Calculated properties

SiO$_2$(C$_6$H$_4$NO$_2$)(OH)²⁻ (aq), distorted tetrahedral, singlet, ligand bound by 1 ring N; ligand, in any protonation state: picolinate / B3LYP-D4/C-PCM with no outer waters / d(Si–N_ring) 1.947 Å / Si–oxo bond length 1.578 Å / Si–O(hydroxide) bond distance 1.681 Å